Calculated properties

* ordered Ge0.5Si0.5O2 (Immm): rigid-ion Morse (force field) relative energy vs. P-421m ordering -0.281 meV per atom
* magnesium niobate (Cmmm): MACE-MPA-0 (machine-learned potential) relative energy vs. P-421m ordering 32.51 meV per atom